DFT results

## charge-compensated La/Y co-doped polar orthorhombic Hf₀.₅Zr₀.₅O₂ (Pca2_1) with La on 3.12% and Y on 3.12% of cation sites and vacancies on 1.56% of O sites, zero external stress, single Hf₁₅Zr₁₅LaYO₆₃ SQS cell, concerted ferroelectric switching via tetragonal geometry
HSE06 on r2SCAN+rVV10 geometries results
remark: not checked against measurements
activation barrier for ferroelectric switching: 50.5 meV per formula unit

## Ru(CO)2 adsorbed on Ru(0001) precovered with 7.9 CO per nm², 1.02 nm² cell
rev-vdW-DF2 results
remark: an adsorbed state may be short-lived
net QTAIM charge on the adsorbate: 0.11 e
Δφ on adsorption: 0.02 eV
ω_max of the adsorbate (harmonic): 2008 cm-1

## amorphous GeS2, one H2 molecule, at one cell's lowest site, centred 3.26 Å from the nearest atom of the undisturbed glass, closest contact H to S 3.18 Å, at rest
r2SCAN+rVV10 results
remark: a learned potential made the glass
net Bader charge on the molecule: -0.01 e
molecular bond length: 0.746 angstrom
largest atomic displacement u_max (glass atoms only): 0.03 angstrom
glass-network distortion energy ΔE_dist: 0.00 eV

## a free-standing (112) film of 8 cation layers cut from tetragonal (P42/nmc) Hf0.5Zr0.5O2, indexed on a 3.6 × 3.6 × 5.2 Å cell, Hf and Zr in alternate planes, 1×2 cell, bare
r2SCAN on r2SCAN+rVV10 geometries results
remark: not checked against measurements; the film left that phase as it relaxed, and what it became depends on the search
surface excess energy per unit area relative to the parent crystal, averaged over both sides: 1.523 J/m²
relative energy ΔE referenced to monoclinic P21/c bulk: 549.9 meV per cation
absolute vacuum-level difference between the two surfaces: 0.00 eV